When the reaction Al(N(CH3)2)(CH3)* → Al(N(CH3)2)* + CH3* on W(110) is calculated with harmonic transition-state theory on RPBE//rev-vdW-DF2, the log10 of the forward rate constant in s⁻¹ (200 °C) is 2.3, the log10 of the forward rate constant in s⁻¹ (300 °C) is 3.9, the log10 of the forward rate constant in s⁻¹ (400 °C) is 5.0 and the log10 of the backward rate constant in s⁻¹ (300 °C, per site at unit coverages) is 6.1.

We ran HSE06 on r²SCAN geometries on an O atom (bonded to 2 In and 1 Ga; 3.59 Å from the defect) at interstitial H (charge +1; as a hydroxyl; nearest metals In at 2.5 Å, In at 2.7 Å, Ga at 2.7 Å, Ga at 2.9 Å and In at 3.1 Å) in am-InGaZnO₄ (remark: such values missed their lab check; a learned potential made the glass) and found that its quadrupole coupling C_Q of ¹⁷O is 5.82 MHz.

We ran HSE06 ΔSCF on r²SCAN+rVV10 geometries on a Cl atom (in Cl4Si2; bonded to Si; Cl-Si 2.11 Å; one of 3 alike) of the adsorbed product of the step N-H* + N-Si(SiCl3)Cl2* → (N)2Si(SiCl3)Cl* + HCl (earlier: Si2Cl6 binds at N-H and loses Cl as HCl; SiCl3 = trichlorosilyl) on β-Si3N4(0001) with 6.0 NH2 and 6.0 NH per nm² (coverage 0.67 per nm²) (remark: not checked against measurements; the product may have lower forms) and found that its core-level Cl 2p3/2 binding-energy shift (relative to Cl bonded to Si in gaseous Si2Cl6) is -3.29 eV.

We ran B2GP-PLYP-D3(BJ)//ωB97X-D3(BJ) on gaseous RhFCl2⁻ (quartet, anion of: dichlorofluororhodium) (remark: a ground state's spin is unsure; an electronic state is unsure) and found that its electronic energy of the doublet relative to the quartet is 0.01 eV.

We ran PBE0-D3(BJ)//ωB97X-D3(BJ) on gaseous SiF3(NEt2) (name: (diethylamino)trifluorosilane) (remark: not checked against measurements; the ion is at best metastable; a dipole-bound anion wouldn't show in this basis) and found that its adiabatic electron affinity is -0.70 eV.

When the reaction CH2CHCHCH2O* → CH2CHCHCH2* + O* on Rh(111) is calculated with r²SCAN+rVV10//rev-vdW-DF2 (remark: not checked against measurements; the slab's lower magnetic state isn't used), the reaction energy (each species adsorbed separately) is -0.66 eV.

We ran HSE06 on r²SCAN geometries on an O atom (bonded to 3 Ga; 2.77 Å from the defect) at an O vacancy holding one H (charge -1; as H on metal; the missing O was bonded to 2 Ga and 1 Zn; nearest metals Ga at 1.3 Å, Ga at 2.0 Å, Zn at 2.1 Å, Ga at 3.1 Å and Ga at 3.3 Å) in amorphous Ga-Zn oxide (Ga:Zn = 2:1) (remark: such values missed their lab check; a learned potential made the glass; metals trap two of the electrons, and in HSE06 such forms are almost never as stable as charge +1) and found that its quadrupole coupling C_Q of ¹⁷O is 6.52 MHz.

We ran scalar-relativistic LDA on a pair of neutral Na and Kr atoms in vacuum (collision: head-on, energy: CM frame, electronic state: lowest found) (remark: not checked against measurements) and found that its distance of closest approach (at 1000 eV) is 0.466 Å and its distance of closest approach (at 3000 eV) is 0.3055 Å.

When dissociation of adsorbed SiFI₂ into SiI₂* and F* on Si-terminated C54 TiSi₂(111) is calculated with rev-vdW-DF2 (remark: this method missed its lab check), the activation barrier from the adsorbed reactant is 0.53 eV.

We ran r²SCAN+rVV10//rev-vdW-DF2 on atomic F adsorbed on Si/Ti-terminated Ti5Si3(0001) (remark: the same calculation in rev-vdW-DF2 missed its lab check on binding energies; run without spin, with rev-vdW-DF2's change with spin added; the program warned about an electronic state) and found that its harmonic free energy of adsorption at 10 Pa (200 °C) is -5.40 eV, its harmonic free energy of adsorption at 10 Pa (300 °C) is -5.18 eV and its harmonic free energy of adsorption at 10 Pa (400 °C) is -4.97 eV.

We ran rev-vdW-DF2//r²SCAN+rVV10 on O2 adsorbed on hydroxylated β-Ga2O3(010), with 5.8 terminal OH and 5.8 bridging OH per nm² (coverage 0.73 per nm², intact) (remark: not checked against measurements) and found that its adsorption energy (negative if bound) is -0.13 eV.

When substitutional Cu on the Al site in corundum (Al₂O₃) (charge 0, spin 1, about C3 symmetry, nucleus: Al with 6 O at 1.86 to 1.97 Å, 2.79 Å from the atom with the most spin, mean of 3 alike) is calculated with HSE06 (remark: the isotropic part lacks core polarization), the isotropic ²⁷Al hyperfine coupling a is -4.04 MHz and the axial ²⁷Al hyperfine coupling b (A∥ = a + 2b) is 0.61 MHz.